clean Si(111)-2×2 with adatoms, reaction SiHCl3(g) → SiCl3* + H* (dissociative adsorption; SiCl3 goes to the Si rest atom and H to the Si adatom) at an adatom and the nearest rest atom (bare Si and bare Si), 1.54 nm² cell / HSE06-D3(BJ)//r2SCAN+rVV10 (remark: not checked against measurements) / adsorption energy before reaction (negative if bound) -0.60 eV / reaction energy (from the separated reactants to the product) -2.50 eV
α-cristobalite SiO₂ cut along the (101) plane and hydroxylated to 4.9 Q³ Si–OH groups per nm², etch step (*O)3Si(CH3) + H2O(g) → (*O)3Si(OH) + CH4(g) (H2O replacing CH3), 1.63 nm² cell / HSE06-D3(BJ)//r2SCAN+rVV10 with a CCSD(T) cluster correction (remark: not checked against measurements) / adsorption energy before reaction (negative if bound) -0.70 eV / reaction energy (from the separated reactants to the separated products) -1.15 eV / reaction energy (from the separated reactants to the adsorbed products, before desorption) -1.32 eV / desorption energy of the gaseous product 0.17 eV